Simulation summary

Within SCAN+rVV10, monoclinic Ga5CdIn2Se6S2 (Cm) (middle pair) (remark: doubtful: it includes the strain energy of another functional's geometry) is found to have an interaction energy of the pair (negative for attraction) of 0.152 eV.

Within HSEsol, a (100)-oriented tetragonal NiCs2H4 surface (I4/mmm) (12.2 Å film) is found to have an electron affinity of 1.47 eV.